crystal; symmetry; method; avg. Bader charge (Y) [e]; avg. Bader charge (Fe) [e]; avg. Bader charge (Rh) [e]; avg. Bader charge (Si) [e]
FeRhSi2Y; I-4m2, no. 119; r2SCAN meta-GGA; 1.75; -0.18; -1.40; -0.08